Calculations on diffusion of the pair of substitutional As and a vacancy on Si sites along the Σ5 (310)[001] symmetric tilt grain boundary in diamond-cubic Si (charge 0) with DD-PBE0 (remark: not checked against measurements) yield a segregation energy with respect to the identical defect in bulk silicon (negative = favourable) of -1.01 eV.